Compound & Theory & Remark & Result \\
\hline
F-43m AgI (100)/P41212 TeO2 (101) interface & r²SCAN+rVV10 with HSE06 band edges & - & valence band offset ΔEv (positive if lower in TeO2) 1.56 eV; conduction band offset ΔEc (positive if lower in TeO2) -0.289 eV \\
Fm-3m BaF2 (111) grown on R-3m Ca2PI (0001) & r²SCAN+rVV10 & - & ideal work of separation (W_sep) 0.182 J m⁻²; shortest nearest-neighbour distance across the interface 3.44 Å; interface dipole -0.102 eV \\
P-3m1 Mg3Sb2 (0001)/F-43m InSb (111)A interface & r²SCAN+rVV10 with HSE06 band edges & - & valence band offset ΔEv (positive if lower in InSb) 0.112 eV; conduction band offset ΔEc (positive if lower in InSb) 0.541 eV \\
P63mc BeO (10-10) grown on F-43m SiC (100), lattice match 2 & r²SCAN+rVV10 & - & shortest nearest-neighbour distance across the interface 1.69 Å \\
Ia-3 Tm2O3(110) on Pm-3m LaAlO3(110) & r²SCAN+rVV10 & - & ideal work of separation (W_sep) 1.78 J m⁻²; shortest nearest-neighbour distance across the interface 2.15 Å; interface dipole -0.906 eV \\
a-HfO2 covered by Y3Pt & DFT-r2SCAN & a learned potential made the glass & Φm of the separated electrode 3.04 eV \\
Ir(001) on ZrO2(110) (polar orthorhombic hafnia structure) & r²SCAN+rVV10 with HSE06 band edges & - & electron injection barrier 2.62 eV \\
P-1 HfZrO4(001) [baddeleyite (001)] on P-43m Cu3NbS4(110) & r²SCAN+rVV10 & - & shortest nearest-neighbour distance across the interface 1.89 Å \\